crystal & space group & system & functional & cutoff frequency for 50% of the phonon heat transport in 100 nm grains [cm^-1] & cutoff frequency for 90% of the phonon heat transport in 100 nm grains [cm^-1] \\
\hline
palladium diarsenide (PdAs2) & C2/c & for T = 300 K & DFT-r2SCAN & 78 & 173 \\
ordered Mg0.2Zn0.8S & P3m1 & for T = 300 K & DFT-r2SCAN & 73 & 145 \\